{"formula": "titanium adatom on ruthenium (0001)", "xc": "r2SCAN+rVV10", "remark": "the program warned about an electronic state", "energy in the hcp hollow less that in the fcc hollow [eV]": -0.386}